Simulation summary

- MoTaW4 (P-3m1, no. 164), neutral tungsten vacancy (VW) (next to 3 Ta and 5 W), 36-atom cell: HSE06 near-Fermi-level density of states (DOS, window half-width ≈ 0.4 eV) 0.376 states/eV per atom
- barium tungstate (BaWO4) (C2/c, no. 15): LDA calculated largest spacing between adjacent energy levels near the Fermi level 4.735 eV, calculated ε(lowest unoccupied) − ε(highest occupied) 4.735 eV
- (100)-oriented AuIn8 surface (I4/mmm, no. 139), 4.9 Å film: PBEsol work function φ 4.21 eV
- (110)-oriented MoPt surface (Pmma, no. 51), 8.1 Å film: PBEsol surface formation energy 3.07 J/m^2
- VNbO4 (C2/m): SevenNet-l3i5 (machine-learned potential) volume 13.4 Å³ per atom
- Au5Zn4Ge (P4/mmm), neutral Au vacancy (site 1 of 3), 40-atom cell: r2SCAN mean outward NN displacement Δr around the defect -0.099 Å, maximum host-atom displacement Δr_max 0.168 Å
- (100)-oriented Ba2HfS2Se2 surface (I4/mmm, no. 139), 12.3 Å film: LDA (remark: doubtful: it includes the strain energy of another functional's geometry) surface formation energy 0.64 J/m^2
- CsNiBr3 (P63/mmc), (11-20) surface, 7.4 Å film: HISS E_vac − E_VBM 7.17 eV